Calculated properties

Calculations on a C atom (in C12H33HfN4; bonded to 3 H and N; one of 4 alike) of reacted Hf(NEtMe)4 (turned into C12H33HfN4 (with H from the slab, on O and Zr)) on hydroxylated monoclinic ZrO2(-111), with 4.5 bridging OH per nm² (coverage 0.75 per nm²) with PBEsol ΔSCF on r²SCAN+rVV10 geometries (remark: not checked against measurements; other products may be lower) yield a binding-energy offset of the C 1s photoemission line from that of C bonded to one N and 3 H in Hf(NMeEt)4 gas of -0.51 eV. Calculations on hexagonal wurtzite ZnO containing magnesium on 25% of cation sites, arranged as whole columns along [0001] (unstrained Zn<sub>36</sub>Mg<sub>12</sub>O<sub>48</sub> supercell) with LDA (remark: not checked against measurements) yield an a lattice parameter of 3.200 Å and a c-axis lattice constant of 5.128 Å.